Calculated properties

compound; space group; theory; result
BaNi5InP2; P4/mmm; r²SCAN; "reflectance (λ = 450 nm) 43 %; reflectance (λ = 550 nm) 50 %; reflectance (λ = 633 nm) 52 %; reflectance (λ = 650 nm) 52 %"
Zn7V3O12(SO4)(OH)3; P63mc; r²SCAN; "elastic shear modulus 31.9 GPa; Young modulus 86.7 GPa; lateral contraction ratio ν 0.36; calculated density 4.34 g/cm^3; bulk modulus B 102 GPa; AU 0.36"